- Rb2MgH4 (#139): SevenNet-0 (machine-learned potential) energy of formation -0.28 eV per atom
- Fe2TeSe6 (#136): rSCAN (remark: doubtful: it includes the strain energy of another functional's geometry) energy of formation 0.00 eV per atom
- MgAl2Se4 (#46), C2 site ordering: PBEsol volume 24.6 Å³ per atom
- Co2NiPt3 (#156): LDA net moment 0.88 μB per atom
- MgPt2Ni (#123), spins antiparallel between neighbouring (100) planes: mBEEF computed band gap 0.00 eV
- Pt4CuAl3 (#10): HSE03 density of states within about 0.2 eV of the Fermi level 0.232 states/eV per atom
- KCu4S3 (#123), (001) plane strained biaxially by +2%, remaining dimensions unchanged: HSE03 (remark: doubtful: the k-mesh, or the interpolation on it, may be too coarse) density of states within about 0.2 eV of the Fermi level 0.405 states/eV per atom
- NbO2 (niobium dioxide) (#88): r2SCAN lattice constant a 9.686 Å, lattice constant c 5.992 Å, density 5.904 g/cm³, mean distance to the nearest neighbour 1.952 Å, shortest distance from Nb to another atom 1.924 Å [experimental value: NbO2 (tetragonal, I41/a): density = 5.9 g/cm³ (theoretical density)]